Simulation summary

the gas-phase dissociation SnMe3Br → SnMe2Br + CH3
functional: ωB97M-V//ωB97X-D3(BJ)
remark: not checked against measurements
bond dissociation energy D_0: 2.93 eV

CoBr(CO) + CO dissociation channel of the isolated CoBr(CO)$_2$ molecule
functional: CCSD(T)//ωB97X-D3(BJ)
remark: not checked against measurements
bond dissociation energy D_0: 0.99 eV

removal of one hydrogen atom from an isolated TiH$_2$Cl molecule to leave TiHCl
functional: r2SCAN-D4//ωB97X-D3(BJ)
remark: not checked against measurements
bond dissociation energy D_0: 2.54 eV

removal of one oxygen atom from an isolated HOCO molecule to leave C(OH), parent molecule: hydroxyformyl radical
functional: PBE0-D3(BJ)//ωB97X-D3(BJ)
remark: not checked against measurements
bond dissociation energy D_0: 6.67 eV